First-principles data

Nb<sub>2</sub>Pd<sub>3</sub>S<sub>8</sub> (Pbam) by an independent-particle absorption spectrum (r2SCAN, shifted to HSE06's gap) (remark: by direct transitions alone, 0.12 eV above the indirect gap) → photon energy at which absorption reaches 1 per μm 1.37 eV
AsSI (arsenic sulfoiodide) (Pna2<sub>1</sub>) by r2SCAN+rVV10 with independent particles and r2SCAN+rVV10's gap, where absorption reaches 1 per μm → photon energy at which absorption reaches 1 per μm 2.12 eV